Calculated properties

The (001) surface of RuCoSi2 (space group P21) (13.7 Å film) was studied in MACE-MPA-0 (machine-learned potential), where its γ_surf equals 1.96 J m-2.